DFT results

| Formula | Case | Method | Remark | Result |
|---|---|---|---|---|
| AbA-BaB-stacked bilayer of Janus H-WSTe (Te-W-S, bottom to top) on WSe2 | stacking listed bottom to top, anions in uppercase, layers strained to a common in-plane lattice constant | HSE06 on r²SCAN+rVV10 geometries | not checked against measurements | theoretical band gap 1.12 eV |
| rutile TiO2 with 1 Y for Ti and 1 Ta for Ti in 8 formula units | lowest arrangement found, stress-free, space group Cm | DD-PBE0 on r²SCAN+rVV10 geometries | not checked against measurements | theoretical band gap 3.43 eV |
| polar Pca2₁ phase of ZrO2 with 3.12 cat.% Sr and compensating vacancies on 1.56% of O sites | stress-free cell, one SQS of composition Zr31SrO63, uniform +P to -P reversal, polar ↔ spacer layers | HSE06 on r²SCAN+rVV10 geometries | - | theoretical band gap (at the transition state) 5.27 eV |
| wurtzite-structure AlN containing 8.33 at.% zinc and 8.33 at.% silicon relative to total cations | film orientation (0001), -2% biaxial strain, Al40Zn4Si4N48 simulation cell, one quasi-random structure | LDA | the same calculation in HSE06 missed its lab check | theoretical band gap (counting any defect levels) 3.56 eV |
| Ruddlesden-Popper Ba3Ti2O7 | (001) film at 0% biaxial strain, space group Fmm2 | HSE06 on r²SCAN+rVV10 geometries | not checked against measurements | theoretical band gap 3.77 eV |
| La:Hf0.5Zr0.5O2 in the antipolar Pbca phase, 6.25 cation% La, with compensating V_O on 1.56% of O sites | in-plane cell vectors of the polar phase's (111) plane scaled by 0% biaxial strain, own orientation of lowest energy, one special quasi-random Hf15Zr15La2O63 cell | r2SCAN | not checked against measurements | theoretical band gap (counting any defect levels) 4.14 eV |
| (Al,Ta)-codoped Hf0.5Zr0.5O2 in the non-polar Pbcn phase, with Al on 12.5% and Ta on 12.5% of cation sites | fully relaxed, single Hf12Zr12Al4Ta4O64 SQS | HSE06 on r²SCAN+rVV10 geometries | not checked against measurements | theoretical band gap (counting any defect levels) 5.37 eV |
| polar orthorhombic (Pca21) Hf0.5Zr0.5O2 with Lu on 12.5% of the cation sites and compensating vacancies on 3.12% of the O sites | stress-free, one quasi-random Hf14Zr14Lu4O62 cell | HSE06 | not checked against measurements | theoretical band gap (counting any defect levels) 5.38 eV |
| t-ZrO2 (space group P42/nmc) co-doped with 6.25% Y and 3.12% Si on cation sites plus 1.56% compensating V_O per O site | fully relaxed, single Zr29Y2SiO63 SQS | HSE06 | not checked against measurements; the tetragonal cell is distorted, and is tetragonal only on average | theoretical band gap (counting any defect levels) 5.77 eV |
| polar Pca2₁ phase of HfO2 with 12.5 cat.% Nd and compensating vacancies on 3.12% of O sites | fully relaxed, single Hf28Nd4O62 SQS | LDA | not checked against measurements; the polar phase is strongly distorted; 4f levels left out | theoretical band gap (counting any defect levels) 3.88 eV |
| a parallel bilayer of InSe in AbbA BccB stacking | under a vertical pressure of 1 GPa, sites lettered from the bottom, anions in capitals | HSE06 on r²SCAN+rVV10 geometries | not checked against measurements | theoretical band gap 1.79 eV |
| B-substituted wurtzite Al0.75Sc0.25N (8.33% cation-site substitution) | (0001)-oriented film at +1% biaxial strain, single Al32Sc12B4N48 special quasirandom structure, lowest unconstrained polarization-switching path found for 48 formula units | HSE06 on r²SCAN+rVV10 geometries | - | theoretical band gap (at the transition state) 3.87 eV |